a shorted capacitor of polar (Pca21) Hf0.5Zr0.5O2 (111) between Ru(0001) electrodes (6 cation planes thick, ordered alloy, hcp Ru strained to fit the film, abrupt single-domain model, polarization counted from cubic fluorite, with Ta in place of the metal of the electrode's first plane at its top interface, polarized away from the top interface, at the interface that the polarization points toward) was studied in r2SCAN+rVV10 (remark: not checked against measurements; an electrode reconstructed), where its interfacial Hf–Ru contact density (Hf in the film, Ru in the electrode) equals 13.3 per nm², its min. contact length (film Hf to electrode Ru) equals 2.95 Å and its average length of interfacial contacts between Hf atoms of the film and Ru atoms of the electrode equals 3.26 Å.